Crystal, Space group, Functional, Remark, Enthalpy of mixing ΔH_mix from the P4/mmm end members Ca₃PClBr₂ and Ca₃PClI₂ [meV atom⁻¹]
Ca3PClIBr, Pmmm, r2SCANh, doubtful: the cell and its end members may not have kept one structure, 4.120